Computed values

crystal	space group	system	method	remark	substitution energy [eV]
tetragonal Cu1 Pt2 Y1	#139	point defect Ta_Y, 1 in every 8 substituted	BEEF-vdW	doubtful: it includes the strain energy of another functional's geometry	1.06
monoclinic Hg3 Se2 Te2 Zn1	#6	point defect I_Te (next to 4 Hg), 1 in every 8 substituted	DFT-PBEsol	-	-0.26
CaFeIrP2	I-4m2	S substituting for P, 1 in 10	optPBE-vdW	doubtful: it includes the strain energy of another functional's geometry	0.39
Sc2RuZn4	P4/nmm	Ga substituting for Zn, 1 in 16	DFT-HSE06	-	-0.42
Ti5Si4	P41212	Hf substituting for Ti (14-fold site), 1 in 20	DFT-PBEsol	-	0.47
chalcopyrite ZnSnAs2	-	point defect Ca_Zn, 1 in every 8 substituted	PET-MAD-S 1.6 (machine-learned potential)	-	-0.54
ScCoFeGe2	I-4m2	Zn substituting for Fe, 1 in 5	r2SCAN+rVV10	-	0.09
rhombohedral In2 S5 Zn2	#160	point defect Br_S (next to 1 Zn), 1 in every 20 substituted	HSE06+D3(BJ)	doubtful: it includes the strain energy of another functional's geometry	0.98